Calculated properties

At the r2SCAN+rVV10 level, YAsTe (Pnma, no. 62) shows an Y-projected mean phonon frequency of 143 1/cm, an As-projected mean phonon frequency of 150 1/cm and a Te-projected mean phonon frequency of 113 1/cm.

According to r2SCAN, Cs2BeF4 (Pnma) has a Cs-projected mean phonon frequency of 65 1/cm, a Be-projected mean phonon frequency of 714 1/cm and a F-projected mean phonon frequency of 257 1/cm.